First-principles data

intermetallic AgIn$_{8}$Ga$_{2}$ (Immm)
functional: r2SCAN
mean atoms-in-molecules (AIM) charge on Ag: -0.29 e
mean atoms-in-molecules (AIM) charge on In: 0.09 e
mean atoms-in-molecules (AIM) charge on Ga: -0.20 e

Cs2Sr2NpO6 (C2/m)
functional: r²SCAN+U
site-projected magnetic moment of Np: 1.08 μ_B

RbPrIn2Br6 (R3)
functional: r²SCAN+rVV10
electron DOS effective mass: 5.9 m_0
CB effective density of states at 300 K: 3.6e+20 cm⁻³
energy difference between the first and second conduction bands: 0.03 eV
m$_{h}$: 3.1 m_0
hole density-of-states effective mass: 3.1 m_0
VB effective density of states at 300 K: 1.4e+20 cm⁻³

strontium bismuth arsenide SrBiAs (Cmcm)
functional: r²SCAN+rVV10
magnitude of the Bi quadrupole coupling constant: 893 MHz
maximum bismuth nuclear quadrupole resonance (NQR) frequency: 149 MHz
principal component of the electric field gradient at the arsenic site: 25.1 ×10²¹ V/m²
(V$_{xx}$ − V$_{yy}$)/V$_{zz}$ at the As site: 0.65
magnitude of the As quadrupole coupling constant: 188 MHz
maximum arsenic nuclear quadrupole resonance (NQR) frequency: 101 MHz

EuNaP$_{2}$S$_{6}$ (P$\bar{1}$)
functional: r2SCAN
total magnetic moment per atom: 0.6 μB per atom

calcium tantalum nitride Ca$_{5}$TaN$_{5}$ (Pbcm)
functional: r2SCAN
c-axis hole effective mass: 2.5 m_0
effective mass of holes in the b direction: 5.9 m_0
hole effective mass along the a axis: 14 m_0

Rb2MoO2S2 (C2/c)
functional: r²SCAN+rVV10
computed band gap: 2.3 eV

Fr2AgGaF6 (Fm-3m)
functional: r2SCAN
mean atoms-in-molecules (AIM) charge on Fr: 0.94 e
mean atoms-in-molecules (AIM) charge on Ag: 0.81 e
mean atoms-in-molecules (AIM) charge on Ga: 2.17 e
mean atoms-in-molecules (AIM) charge on F: -0.81 e

intermetallic La$_{6}$CoPd$_{2}$ (P2$_{1}$/c)
functional: r2SCAN
worst-axis resistivity scaling figure of merit ρ$_{0}$ × λ: 40.5 ×10⁻¹⁶ Ω m²
spin polarization of the current: 0.0 %

ZrNa$_{2}$GeTe$_{4}$ (P2/m)
functional: r²SCAN+rVV10
ΔH$_{f}$: -0.8 eV/atom

intermetallic SrAu$_{2}$In$_{2}$ (Pnma)
functional: r2SCAN
R(450 nm): 50 %
R(550 nm): 65 %
R(633 nm): 70 %
R(650 nm): 70 %

C16H8BrClF3NO (P-1)
functional: r²SCAN+rVV10 shifted to the HSE06 gap
n (λ = 589 nm, E at 19° to a): 1.54
refractive index (589 nm, 10° from c): 1.99
refractive index at 589 nm nearly normal to the ac plane: 2.38

intermetallic BaSrAuIn (Amm2)
functional: r2SCAN
worst-axis resistivity scaling figure of merit ρ$_{0}$ × λ: 50.3 ×10⁻¹⁶ Ω m²

K2NaMoF6 (Fm-3m)
functional: HSE06
computed band gap: 4.3 eV

FeNi$_{2}$GeO$_{6}$ (P1)
functional: r²SCAN+U
C$_{11}$: 358 GPa
C$_{12}$: 166 GPa
C$_{13}$: 143 GPa
C$_{22}$: 344 GPa
C$_{23}$: 139 GPa
C$_{33}$: 332 GPa

NaLiMoCl6 (P-31c)
functional: HSE06
highest Mo on-site moment magnitude within atom-centered spheres: 1.41 μ_B

Na8As2Se (C2/m)
functional: r²SCAN+rVV10
per-atom electron population of the occupied As(4s) states: 1.8
band center ε_4s − E$_{VBM}$ of occupied As states: -9.03 eV
per-atom electron population of the occupied As(4p) states: 4.8
band center ε_4p − E$_{VBM}$ of occupied As states: -0.85 eV
per-atom electron population of the occupied Se(4p) states: 5.3
band center ε_4p − E$_{VBM}$ of occupied Se states: -2.48 eV

InZrSe2 (P-3m1)
functional: r²SCAN+rVV10
per-atom electron population of the occupied In(5s) states: 1.7
band center ε_5s − E$_{F}$ of occupied In states: -4.25 eV
per-atom electron population of the occupied In(5p) states: 1.2
per-atom electron population of the occupied Zr(4d) states: 2.9
per-atom electron population of the occupied Se(4p) states: 4.5
band center ε_4p − E$_{F}$ of occupied Se states: -3.87 eV

SrCaMn(PO4)2 (P-1)
functional: r²SCAN+U
C$_{11}$: 116 GPa
C$_{12}$: 52.6 GPa
C$_{13}$: 60.4 GPa
C$_{22}$: 150 GPa
C$_{23}$: 58.1 GPa
C$_{33}$: 136 GPa

C$_{2}$H$_{8}$NO$_{3}$P (P2$_{1}$2$_{1}$2$_{1}$)
functional: r²SCAN+rVV10
C$_{11}$: 65.5 GPa
C$_{12}$: 5.8 GPa
C$_{13}$: 13.7 GPa
C$_{22}$: 27.9 GPa
C$_{23}$: 18.4 GPa
C$_{33}$: 33.2 GPa

Y4ScS5 (I4/mmm)
functional: r2SCAN
first-neighbor distance r(Sc–S): 2.64 angstrom
first-neighbor distance r(Y–S): 2.70 angstrom

intermetallic Y$_{5}$Sc$_{4}$In$_{4}$ (I4/m)
functional: r2SCAN
mean atoms-in-molecules (AIM) charge on Y: 1.30 e
mean atoms-in-molecules (AIM) charge on Sc: 1.07 e
mean atoms-in-molecules (AIM) charge on In: -2.53 e

Ca$_{10}$O$_{26}$P$_{6}$ (P$\bar{3}$)
functional: r²SCAN shifted to the HSE06 gap
lowest photon energy with direct absorption coefficient α$_{dir}$ ≥ 1 μm⁻¹: 6.82 eV
computed energy difference ΔE (absorption onset minus band gap): 1.73 eV
lowest photon energy with direct absorption coefficient α$_{dir}$ ≥ 10 μm⁻¹: 7.71 eV
direct absorption coefficient at 589 nm: 0.00 per μm
photovoltaic efficiency limit of a 0.5 μm film from direct optical transitions: 0.0 %

cesium potassium tungsten fluoride CsK$_{2}$WF$_{6}$ (P2$_{1}$/c)
functional: r²SCAN+U
ΔH$_{f}$: -2.9 eV/atom